Simulation summary

HCOOH on CO-precovered Mo(110) (10.7 CO/nm²), 1.12 nm² of surface per periodic cell; optB88-vdW//rev-vdW-DF2 (remark: the same calculation in rev-vdW-DF2 missed its lab check on clean surfaces); surface binding energy of the adsorbate, E_b (negative if bound): -0.67 eV; shift in adsorption energy vs. the clean surface (positive if weaker): 1.05 eV